## atomic H adsorbed on α-cristobalite SiO2(101) with 4.9 OCH3 per nm², 0.61/nm² coverage
r2SCAN+rVV10 results
remark: not checked against measurements; at best metastable, as a reacted form is lower in r2SCAN+rVV10
energy of adsorption, negative when adsorption is favorable: -0.09 eV
E_ad referenced to 0.5 H2: 2.25 eV

## SiH3(NMe2) adsorbed on fluorinated monoclinic HfO2(-111), with 18.3 F per nm², molecular adsorption, coverage 0.76 nm⁻²
HSE06-D3//r2SCAN+rVV10 results
remark: not checked against measurements; the surface is metastable, as it has a lower form; a bond of the surface opens
energy of adsorption, negative when adsorption is favorable: -0.92 eV

## SiH2(NHtBu)2 adsorbed on Si(111), with one CH3 on each top Si atom, molecular adsorption, coverage 0.65 nm⁻²
ωB97M-V//r2SCAN+rVV10 results
remark: not checked against measurements
energy of adsorption, negative when adsorption is favorable: -0.58 eV

## adsorbed WF6 on hydroxylated alpha-Al2O3(0001), 15.3 bridging OH/nm², molecular adsorption, coverage 0.73 nm⁻²
HSE06-D3//r2SCAN+rVV10 results
remark: not checked against measurements; a bond of the surface opens
energy of adsorption, negative when adsorption is favorable: -0.83 eV

## Ru(C2H5)Cp(CO)2 adsorbed on Ru(0001) precovered with 7.5 NH per nm², surface cell area 1.59 nm²
rev-vdW-DF2 results
remark: this method missed its lab check on clean surfaces
E_ad (negative = bound): -1.83 eV
adsorption energy relative to that on the clean surface (positive = destabilized): 0.98 eV

## SiH3OC(CH3)(CHC(CH3)(O)) surface species on Mo(111)
rev-vdW-DF2 results
remark: this method missed its lab check; a lower, chelated state may have been missed
E_ad (negative = bound): -3.71 eV
energy of formation from CH4(g), H2O(g), SiH4(g) and H2(g): 1.44 eV